* Si3N4, Fe migration by the interstitial mechanism, β-phase, charge 0, unpaired electrons: 2: RPA+ on r²SCAN's orbitals (remark: this method missed its lab check) migration barrier (along [0 0 1]) 0.47 eV
* Be1 O1, H_i diffusion, wurtzite, q = +1: RPA+ on r²SCAN's orbitals (remark: this method missed its lab check) migration barrier (within the (0 0 1) plane) 0.77 eV
* InGaAs2, Au migration by the interstitial mechanism, ordered zinc-blende, charge +1: CCSD(T) embedded in RPA+ (remark: The program warned of gap_may_close; The region's orbitals weren't clearly set apart from the rest in both structures, so the two regions may not be alike) migration barrier (within the (0 0 1) plane) 0.49 eV
* CdZnTe2 (P-4m2), Zn migration by the vacancy mechanism, charge: 2, path: the easiest: HSE06 on a learned potential's paths migration barrier 1.34 eV
* Si, Na_i diffusion, diamond-cubic, q = +1: DFT (r2SCAN) migration barrier (in all three dimensions) 1.20 eV
* Al2 O3, Zn_i diffusion, θ-phase, q = 0: CCSD(T) embedded in RPA+ (remark: this method missed its lab check) migration barrier (along [0 1 0]) 0.53 eV
* cubic Al5 O12 Y3 (Ia-3d, No. 230), Ca_i diffusion, garnet, q = +2: hybrid DFT (HSE06) migration barrier (in all three dimensions) 1.10 eV
* Zn4Te3Se (P-43m), Zn migration by the interstitial mechanism, charge: 2, path: the easiest: r²SCAN+rVV10 on a learned potential's paths migration barrier 0.50 eV
* SiC, Mn migration by the interstitial mechanism, 4H, charge +2, unpaired electrons: 5: RPA+ on r²SCAN's orbitals (remark: this method missed its lab check) migration barrier (within the (0 0 1) plane) 2.48 eV
* ZrSiO4, Ti migration by the interstitial mechanism, zircon-type, charge +4: DFT (r2SCAN) (remark: In r2SCAN a form with the displaced host atom further from the guest, or the host further rearranged, lies up to 0.6 eV below the lowest compact form; this method missed its lab check) migration barrier (along [0 0 1]) 0.59 eV
* N2 O1 Si2, Cu_i diffusion, orthorhombic, q = +1: CCSD(T) embedded in RPA+ (remark: this method missed its lab check) migration barrier (along [0 0 1]) 0.33 eV
* hexagonal Eu1 In2 P2 (P63/mmc, No. 194), In_i diffusion, path: the easiest: r²SCAN+rVV10 on a learned potential's paths migration barrier 0.34 eV
* trigonal Mn2 Na14 O9 (P-3, No. 147), sodium vacancy diffusion, ion charge: 1, path: the easiest: r²SCAN+U on a learned potential's paths migration barrier 0.58 eV
* Se1 Zn1, F_i diffusion, zinc-blende, q = -1: CCSD(T) embedded in RPA+ (remark: this method missed its lab check) migration barrier (in all three dimensions) 1.28 eV
* In2 O3, P_i diffusion, bixbyite, q = +5: hybrid DFT (HSE06) (remark: r2SCAN's barrier changed by -0.57 eV from the smaller supercell to the larger, so it may not be converged in the cell's size; r2SCAN's value in the smaller cell, where this and the later corrections are taken, differs from the larger cell's by 0.26 eV; this method missed its lab check) migration barrier (in all three dimensions) 1.90 eV
* As1 B1, C_i diffusion, zinc-blende, q = -2: hybrid DFT (HSE06) (remark: In earlier runs, with structures that HSE06 relaxed itself, its barrier was 1.44 eV, so r2SCAN's may not suit this or the later methods; this method missed its lab check) migration barrier (at least along [0 0 1]) 1.56 eV
* orthorhombic Hf1 O2 (Pca21, No. 29), Ti_i diffusion, polar orthorhombic, q = +2, unpaired electrons: 2: DFT (r2SCAN) (remark: r2SCAN's barrier changed by +0.40 eV from the smaller supercell to the larger, so it may not be converged in the cell's size; If the spin changes on the way, to 0 unpaired electrons, the barrier in r2SCAN could be as low as 2.57 eV) migration barrier (along [0 0 1]) 2.77 eV, upper bound on the migration barrier (within the (0 1 0) plane) 3.11 eV, upper bound on the migration barrier (in all three dimensions) 3.32 eV
* AlAs, Br migration by the interstitial mechanism, zinc-blende, charge -1: CCSD(T) embedded in RPA+ (remark: not checked against measurements) migration barrier (in all three dimensions) 0.69 eV
* B1 N1, Al_i diffusion, hexagonal, q = +3: CCSD(T) embedded in RPA+ (remark: this method missed its lab check) migration barrier (within the (0 0 1) plane) 0.52 eV
* TiO2, Na migration by the interstitial mechanism, anatase, charge +1: RPA+ on r²SCAN's orbitals (remark: this method missed its lab check) migration barrier (in all three dimensions) 0.52 eV
* ZnO, Be migration by the vacancy mechanism, wurtzite, on Zn's site, paired with a vacancy of Zn, charge -2: hybrid DFT (HSE06) (remark: this method missed its lab check) migration barrier (in all three dimensions) 1.65 eV
* cubic Cd3 Hg1 Te4 (P-43m, No. 215), cadmium vacancy diffusion, ion charge: 2, path: the easiest: HSE06 on a learned potential's paths migration barrier 1.14 eV
* La2O3, Zn migration by the interstitial mechanism, hexagonal, charge +2: CCSD(T) embedded in RPA+ (remark: The lowest form's or the saddle's largest moves, in the smaller cell and then in HSE06, add up to over 0.8 Å, so HSE06's value is less sure; this method missed its lab check) migration barrier (within the (0 0 1) plane) 0.33 eV
* hexagonal InGaO3, indium vacancy diffusion, ion charge: 3, path: the easiest: HSE06 on a learned potential's paths migration barrier 2.37 eV
* Mg1 O1, vacancy-mediated nitrogen diffusion on the oxygen sublattice, rock-salt, q = +1: RPA+ on HSE06's orbitals (remark: this method missed its lab check) migration barrier (in all three dimensions) 2.47 eV
* As1 Ga1, Ca_i diffusion, zinc-blende, q = +2: RPA+ on r²SCAN's orbitals migration barrier (in all three dimensions) 1.53 eV
* Ge1 O2, Ar_i diffusion, α-quartz, q = 0: hybrid DFT (HSE06) (remark: this method missed its lab check) migration barrier (along [0 0 1]) 0.23 eV
* cubic Ga1 Sb1 (F-43m, No. 216), Fe_i diffusion, zinc-blende, q = +1, unpaired electrons: 3: DFT (r2SCAN) (remark: The search reached its limit of time before it had tried every likely hop, so a lower path is likelier than usual; The lowest form's or the saddle's largest moves, in the smaller cell and then in HSE06, add up to over 0.8 Å, so HSE06's value is less sure) migration barrier (in all three dimensions) 0.27 eV
* Ga2 O3, As_i diffusion, β-phase, q = +3: RPA+ on HSE06's orbitals (remark: this method missed its lab check) migration barrier (along [0 1 0]) 0.78 eV
* SiO2 (P3221), Pt migration by the interstitial mechanism, α-quartz, charge 0: DFT (r2SCAN) migration barrier (along [0 0 1]) 0.49 eV, upper bound on the migration barrier (in all three dimensions) 1.19 eV
* cubic S1 Zn1 (F-43m, No. 216), Sb_i diffusion, zinc-blende, q = -1: DFT (r2SCAN) (remark: In r2SCAN a form with the displaced host atom further from the guest, or the host further rearranged, lies up to 0.2 eV below the lowest compact form) migration barrier (in all three dimensions) 0.47 eV
* Te1 Zn1, C_i diffusion, zinc-blende, q = 0: hybrid DFT (HSE06) (remark: this method missed its lab check) migration barrier (in all three dimensions) 0.96 eV